DFT results

formula	space group	case	functional	remark	result
Co₈Zr₃Li	R3m	-	r2SCAN	-	magnetic moment per atom 0.74 μB per atom
RuCaO₄	Pbcn	(010) surface plane	r2SCAN	-	surface energy σ 0.69 J/m^2
B2 BeNi	-	(110) surface plane	r2SCAN	-	E_ads of H₂O (r2SCAN) -0.49 eV
Mo₂MgLa₄O₁₂	R-3	-	r2SCAN+U	-	largest atomic magnetic moment 0.53 Bohr magnetons; net magnetization 0.00 T; E(lowest non-FM order) − E(FM) -5 meV per magnetic atom
Al₄Hf₂C₅	P6₃mc	-	r2SCAN	-	mass per unit volume 6.71 g/cm³; energy relative to competing phases 24 meV per atom; crystal binding energy relative to isolated atoms 6.45 eV atom⁻¹; DOS at EF 0.15 per eV per atom
monoclinic Ga₂O₃	-	Cu dopant on a Ga site	the study of a defect in DD-RSH-CAM (with r2SCAN's lattice and size correction)	-	defect acceptor level above the VBM (DD-RSH-CAM) 2.58 eV; deepest defect level from the nearest band edge (DD-RSH-CAM) 2.58 eV
Hf₅BN₄	I4/m	-	RPBE	-	RPBE-calculated hydrogen adsorption energy ΔE_H* -0.08 eV; RPBE-calculated sulfur adsorption energy ΔE_S* -1.78 eV; DFT-RPBE ΔΔE_ads(H − S) 1.70 eV
AuCd₂₄Hg₇Te₃₂	P-42m	-	r2SCAN+rVV10	-	magnetic moment per atom 0.00 μB per atom
GaPdMg₄	I422	-	r2SCAN	-	bulk modulus B 64 GPa
Sr11LaFe6Mo6O36	P1	-	r2SCAN+U	-	theoretical bandgap energy 0.31 eV
HgNa₂O₂	I4/mmm	-	r2SCAN	-	enthalpy of formation -1.21 eV atom⁻¹
Ag8GaAl2	C2/m	-	r2SCAN	-	E_ads of H₂O (r2SCAN) -0.45 eV; E_ads of NH₃ (r2SCAN) -0.68 eV; r2SCAN adsorption energy difference (H₂O minus NH₃) 0.23 eV
Ir₂Er₃Li	P4/mmm	-	PBEsol	-	volume 20.9 Å^3/atom
TaBa₂O₅	Pnma	-	r2SCAN	the magnetic order is undecided	magnetic moment per atom 0.12 μB per atom
Zn₉Cu₂Th	I4₁/amd	-	r2SCAN	-	average formation energy E_f for a vacancy set 1.23 eV
HP3-SiS₂	-	-	r2SCAN	-	depth of the in-gap state of the self-trapped hole 0.57 eV; self-trapping energy for holes 0.045 eV
NbTe₂	P2₁/m	NM calculation	r2SCAN+rVV10	-	enthalpy of formation -0.48 eV atom⁻¹
Sc₆BiLa₁₇O₃₆	P1	-	HSE06	-	volume 16.4 Å^3/atom
In₂CuCa	Cmcm	(010) surface plane	PBEsol	-	vacuum work function 3.04 eV
Sr17Cu18CdP18	P-3m1	(20-21) surface	r2SCAN	-	surface energy σ 0.98 J/m^2
In₂Te₅(I)	-	Al interstitial defect	the study of a defect (r2SCAN+rVV10, against HSE06's band edges)	-	defect formation energy at mid-gap under the most favorable growth conditions 1.85 eV; formation energy of the interstitial with the Fermi level at midgap, referenced to the pure element 0.56 eV
U₂CaSrO₈	R-3m	-	r2SCAN	-	volume 13.2 Å^3/atom
MnBa₂Ge₂O₇	P-42₁m	ion: Cu, by: interstitial, directions: 3	a learned potential (on structures that it relaxed and DFT didn't)	-	energy barrier for interstitial copper migration in three dimensions from a machine-learned interatomic potential 0.90 eV
Al₃CuHf₂	R-3m	-	r2SCAN	-	enthalpy of formation -0.51 eV atom⁻¹